When GeTa2O6 (space group C2/c) is calculated with DFT-r2SCAN, the heat of formation is -2.69 eV per atom. When BaV3O8 (space group P21/m) is calculated with DFT-HSE06, the heat of formation is -2.69 eV per atom. We ran DFT-r2SCAN on tungsten dinitride (WN2) (space group P6_3/mmc) and found that its heat of formation is -0.36 eV per atom. When TiTeF8 (space group P2_1) is calculated with r2SCAN+rVV10, the heat of formation is -2.95 eV per atom. We ran r2SCAN+U+rVV10 on AgVNO5 (space group P-1) and found that its heat of formation is -1.17 eV per atom. When Ni5Si (space group Cmmm) is calculated with DFT-r2SCAN, the heat of formation is -0.26 eV per atom. When Cs8CrAs14O4 (space group C2) is calculated with r2SCAN+rVV10, the heat of formation is -0.89 eV per atom. When Ba4Mo2ReO12 (space group R-3m) is calculated with r2SCAN+U, the heat of formation is -2.60 eV per atom. We ran DFT-r2SCAN on MgSc3GeN5 (space group P1) and found that its heat of formation is -1.54 eV per atom. When Ti3WN6 (space group P-1) is calculated with DFT-r2SCAN, the heat of formation is -1.20 eV per atom. We ran r2SCAN+rVV10 on ZrSnW2N6 (space group P1) and found that its heat of formation is -0.70 eV per atom. We ran r2SCAN+U on Fe2W2O9 (space group C2/c) and found that its heat of formation is -1.97 eV per atom. When VAg2As2 (space group C2/m) is calculated with r2SCAN+rVV10, the heat of formation is -0.24 eV per atom. When SrPd2Ge2 (space group I4/mmm) is calculated with DFT-r2SCAN, the heat of formation is -0.73 eV per atom. We ran DFT-r2SCAN on Th2C2Sb (space group C2/c) and found that its heat of formation is -0.73 eV per atom. When Cr2WO6 (space group Pbcn) is calculated with r2SCAN+U, the heat of formation is -2.25 eV per atom. We ran DFT-r2SCAN on SrBS3 (space group P-1) (no spin) and found that its heat of formation is -1.22 eV per atom. When Bi2Po2S (space group R-3m) is calculated with r2SCAN+D4, the heat of formation is -0.27 eV per atom. We ran r2SCAN+rVV10 on BaGeO2(SO4) (space group P-1) and found that its heat of formation is -2.23 eV per atom. When BaAuInO4 (space group P-1) is calculated with DFT-r2SCAN, the heat of formation is -1.60 eV per atom. When Rb2K2ZrPo4 (space group Pbcn) is calculated with DFT-r2SCAN, the heat of formation is -1.05 eV per atom. We ran DFT-r2SCAN on PbPd2TiO5 (space group Cmmm) and found that its heat of formation is -1.59 eV per atom. When Chevrel-phase YMo6Se8 is calculated with DFT-r2SCAN, the heat of formation is -0.84 eV per atom. Measurements on Mg3Al2Si3O12 (Ia-3d) find a formation enthalpy of -1484.9 kcal/mol, or -3.2195 eV/atom (298 K). We ran DFT-r2SCAN on Mg3Al2Si3O12 (space group Ia-3d) and found that its heat of formation is -3.11 eV per atom. When Au4Bi2S (space group C2/m) is calculated with r2SCAN+rVV10, the heat of formation is -0.06 eV per atom. When Sr3YFeN4 (space group P2_1/m) is calculated with DFT-r2SCAN, the heat of formation is -0.88 eV per atom. Experimentally, CaTiO3 (Pnma) has a formation enthalpy of -1660.6 kJ/mol (298 K). We ran DFT-r2SCAN on calcium titanate (CaTiO3) (space group R3c) and found that its heat of formation is -3.44 eV per atom. When Ba4Sc2Cr5HfGe2VO8 (space group P4/mmm) is calculated with DFT-r2SCAN, the heat of formation is -2.18 eV per atom. When La2PNSe4 (space group P21) is calculated with r2SCAN+rVV10, the heat of formation is -1.53 eV per atom. We ran r2SCAN+rVV10 on Ge2MoO7 (space group P2_1/m) and found that its heat of formation is -1.82 eV per atom. We ran r2SCAN+rVV10 on Mn2GeSe5 (space group P-3) and found that its heat of formation is -0.57 eV per atom. We ran r2SCAN+rVV10 on Ba2SrPb2Sn4 (space group Cmmm) and found that its heat of formation is -0.50 eV per atom.